{"formula": "La6LuO2Sc", "sg": "Fm-3m", "xc": "rMS-RPBEl", "DOS near E_F (about ±0.2 eV) [states/eV per atom]": 0.811}